First-principles data

Within HSE06, Hf3Ru3GeSi2 [P-62m] is found to have a density of states N(E) averaged over approximately EF ± 0.2 eV of 0.323 states/eV per atom.

Ir5Ga3 [Cmmm, no. 65] was studied in BLYP, where its density of states N(E) averaged over approximately EF ± 0.2 eV equals 0.697 states/eV per atom.

Within PBEsol, HfZrGeO6 [I4mm] is found to have a density of states N(E) averaged over approximately EF ± 0.2 eV of 0.051 states/eV per atom.

Mg4Pt2PdCu [R-3m, no. 166] was studied in r2SCAN+rVV10+SOC, where its density of states N(E) averaged over approximately EF ± 0.2 eV equals 0.324 states/eV per atom.